{"compound": "trigonal Sn3Ge7Si2", "space_group": "P3m1", "system": "neutral Ge on the Sn site (next to 1 Ge and 3 Sn), 36-atom cell, from the pure elements", "method": "DFT (r2SCAN)", "E_form [eV]": -0.4}
{"compound": "tetragonal Sr4Zn", "space_group": "I4/mmm", "system": "neutral missing Sr atom (13-fold site), 25-atom cell, Zn-rich", "method": "hybrid DFT (HSE06)", "remark": "doubtful: it includes the strain energy of another functional's geometry", "E_form [eV]": 1.0}
{"compound": "orthorhombic Si2CGe", "space_group": "Pmm2", "system": "neutral missing Si atom (site 5 of 6), 48-atom cell, from the pure elements", "method": "DFT (r2SCAN)", "E_form [eV]": -0.4}
{"compound": "rhombohedral CaAl2As2", "space_group": "R-3m", "system": "neutral missing Ca atom, 65-atom cell, from the pure elements", "method": "DFT (PBEsol)", "remark": "doubtful", "E_form [eV]": 3.1}
{"compound": "monoclinic GeSi5C5Sn", "space_group": "P2", "system": "neutral missing C atom (site 2 of 3), 24-atom cell, from the pure elements", "method": "DFT (r2SCAN)", "E_form [eV]": 1.6}
{"compound": "TaMo", "space_group": "P4mm", "system": "neutral N interstitial, 24-atom cell, Ta-rich", "method": "r2SCAN+SOC", "remark": "doubtful: it includes the strain energy of another functional's geometry", "E_form [eV]": -2.0}
{"compound": "trigonal Sb2Se", "space_group": "P-3m1", "system": "neutral B at an interstitial site, 36-atom cell, Sb-rich", "method": "optB88-vdW", "remark": "doubtful: it includes the strain energy of another functional's geometry", "E_form [eV]": 2.8}
{"compound": "hexagonal CaPd2Sn", "space_group": "P63/mmc", "system": "neutral Ca self-interstitial, 32-atom cell, from the pure elements", "method": "SOGGA", "remark": "doubtful: it includes the strain energy of another functional's geometry", "E_form [eV]": -0.1}
{"compound": "NiAgCu5", "space_group": "I4mm", "system": "neutral Cu vacancy (site 4 of 5), 35-atom cell, from the pure elements", "method": "PET-MAD-S 1.6 (machine-learned potential)", "E_form [eV]": 1.0}
{"compound": "La2BiFeO6", "space_group": "R3", "system": "neutral Cu interstitial, 30-atom cell, from the pure elements", "method": "DFT (r2SCAN)", "E_form [eV]": 2.1}
{"compound": "Sc2Zn3Si", "space_group": "Fmmm", "system": "neutral Sc vacancy (next to 2 Sc, 2 Si and 10 Zn), 36-atom cell, from the pure elements", "method": "hybrid DFT (HSE06)", "remark": "doubtful: it includes the strain energy of another functional's geometry", "E_form [eV]": 2.7}
{"compound": "hexagonal YPd3Al2", "space_group": "P63/mmc", "system": "neutral missing Al atom, 36-atom cell, from the pure elements", "method": "r2SCAN+SOC", "remark": "doubtful: it includes the strain energy of another functional's geometry", "E_form [eV]": 2.4}
{"compound": "Zr2PdAu3", "space_group": "P4mm", "system": "neutral Pd-on-Au antisite (next to 5 Au and 5 Zr), 24-atom cell, from the pure elements", "method": "hybrid DFT (HSE06)", "remark": "doubtful: it includes the strain energy of another functional's geometry", "E_form [eV]": -0.8}
{"compound": "monoclinic Al6N2P3As", "space_group": "Cm", "system": "neutral Li at an interstitial site, 36-atom cell, from the pure elements", "method": "DFT (r2SCAN)", "E_form [eV]": 0.7}
{"compound": "hexagonal Hf3ZrIn3", "space_group": "P63/m", "system": "neutral B at an interstitial site, 28-atom cell, from the pure elements", "method": "PET-MAD-S 1.6 (machine-learned potential)", "E_form [eV]": -1.2}
{"compound": "monoclinic Pt5Ag7", "space_group": "Pm", "system": "neutral Pt on the Ag site (site 3 of 7), 36-atom cell, Pt-rich", "method": "DFT (r2SCAN)", "E_form [eV]": 0.1}
{"compound": "tetragonal CaPd2Zn2", "space_group": "I4/mmm", "system": "neutral missing Pd atom (4-fold site), 30-atom cell, from the pure elements", "method": "DFT (PBEsol)", "E_form [eV]": 1.6}
{"compound": "triclinic In2Ga5P6As", "space_group": "P1", "system": "neutral missing Ga atom (site 1 of 5), 42-atom cell, from the pure elements", "method": "r2SCAN+rVV10", "remark": "doubtful", "E_form [eV]": 4.5}
{"compound": "Pt2CuAl", "space_group": "P4/mmm", "system": "neutral Al-on-Pt antisite, 32-atom cell, from the pure elements", "method": "optB88-vdW", "remark": "doubtful: it includes the strain energy of another functional's geometry", "E_form [eV]": 0.7}
{"compound": "cubic CaYRhPd", "space_group": "F-43m", "system": "neutral missing Ca atom, 32-atom cell, from the pure elements", "method": "DFT (r2SCAN)", "E_form [eV]": 2.7}
{"compound": "tetragonal Ba2Ag4SnGe3", "space_group": "P-4m2", "system": "neutral missing Ag atom (site 2 of 3), 40-atom cell, from the pure elements", "method": "PET-MAD-S 1.6 (machine-learned potential)", "E_form [eV]": 1.1}
{"compound": "Ba2CaCr2O6", "space_group": "I4/mmm", "system": "neutral Ba vacancy, 44-atom cell, from the pure elements", "method": "DFT (r2SCAN)", "E_form [eV]": 5.6}
{"compound": "monoclinic NiCu7", "space_group": "P2/m", "system": "neutral missing Ni atom, 32-atom cell, Ni-rich", "method": "DFT (r2SCAN)", "E_form [eV]": 1.3}
{"compound": "Ga6P4AsSb", "space_group": "Pm", "system": "neutral P-on-Ga antisite (site 1 of 6), 24-atom cell, from the pure elements", "method": "DFT (LDA)", "remark": "doubtful: it includes the strain energy of another functional's geometry", "E_form [eV]": 2.2}
{"compound": "trigonal barium disilicide", "system": "neutral H at an interstitial site, 27-atom cell, Ba-rich", "method": "DFT (r2SCAN)", "E_form [eV]": -0.1}
{"compound": "orthorhombic Pb8SSe7", "space_group": "Pmmm", "system": "neutral S on the Se site (site 3 of 4), 32-atom cell, from the pure elements", "method": "PET-OMAD-S (machine-learned potential)", "E_form [eV]": 0.0}
{"compound": "orthorhombic Sc5Si2Sb", "space_group": "Fmmm", "system": "neutral Si on the Sb site, 32-atom cell, from the pure elements", "method": "MS-B86bl", "remark": "doubtful: it includes the strain energy of another functional's geometry", "E_form [eV]": 0.6}
{"compound": "monoclinic In2Ga4As5Sb", "space_group": "Pm", "system": "neutral missing In atom (next to 4 As), 24-atom cell, from the pure elements", "method": "DFT (PBEsol)", "remark": "doubtful", "E_form [eV]": 2.7}
{"compound": "U4Re7Si6", "space_group": "Im-3m", "system": "neutral Si vacancy, 34-atom cell, from the pure elements", "method": "BEEF-vdW", "remark": "doubtful: it includes the strain energy of another functional's geometry", "E_form [eV]": 3.8}
{"compound": "rhombohedral Ni3Sn4", "space_group": "R-3m", "system": "neutral missing Ni atom (next to 2 Ni and 6 Sn), 28-atom cell, Sn-rich", "method": "rev-vdW-DF2", "remark": "doubtful: it includes the strain energy of another functional's geometry", "E_form [eV]": 0.6}
{"compound": "hexagonal TiPtSi", "space_group": "P63mc", "system": "neutral Ti on the Si site, 36-atom cell, from the pure elements", "method": "mBEEF", "remark": "doubtful: it includes the strain energy of another functional's geometry", "E_form [eV]": 1.7}
{"compound": "cubic CoZnSb", "space_group": "F-43m", "system": "neutral Sb self-interstitial, 24-atom cell, from the pure elements", "method": "MACE-MPA-0 (machine-learned potential)", "E_form [eV]": 1.2}